Crystal  Case  Method  Remark  Result
gaseous Sn(NH2)⁻  triplet, anion of: amidotin  B2GP-PLYP-D3(BJ)//ωB97X-D3(BJ)  the singlet is spin-contaminated, so the true gap is probably about twice this  ΔE(triplet → singlet) excluding zero-point energy 0.18 eV
first intermediate in the aqueous cleavage of the B-F bond of [B(OH)3-F]⁻ by water (helped by HF)  3 further explicit waters, etchant at 1 mol/L, dissociative path; at this point: with the bond broken and nothing in its place  ωB97M-V/SMD//B3LYP-D4  -  q_IAO(central B) 0.96 e; intrinsic atomic orbital (IAO) charge of the departing fluorine -0.61 e
Si(001) 2×1 surface with the first layer replaced by Ge, without co-adsorbates  reaction BH2* → BH* + H* (decomposition of an adsorbed fragment; the group's H moves to a surface Ge atom that is three or more bonds from its site, and its B atom bonds to a surface Ge atom that is bonded to its site) at the two atoms of one dimer (Ge-BH2 and Ge-H), 2.36 nm² slab cell  transition-state theory on rev-vdW-DF2//r2SCAN+rVV10  r2SCAN+rVV10 missed its lab check on barriers; the surface rearranged as it relaxed  log k (base 10, s⁻¹), 400 °C 1.6; log k (base 10, s⁻¹), 600 °C 4.2; log k (base 10, s⁻¹), 800 °C 5.9; log k (base 10, s⁻¹), 1000 °C 7.0
hafnon (HfSiO4)  vacant O site, spin-polarized, total moment 0 μB at charge state +2 and 1 μB at charge state +1  HSE06 hybrid DFT  one charge is never the lowest (negative U); such energies were too low in their lab check  vertical transition energy for radiative electron capture, initial charge state +2 1.46 eV; vertical optical transition energy for electron ionization at q = +1 6.30 eV; Eem for hole capture at q = +1 (vertical, if radiative) 0.95 eV; vertical photoionization energy for hole emission from charge state +2 5.79 eV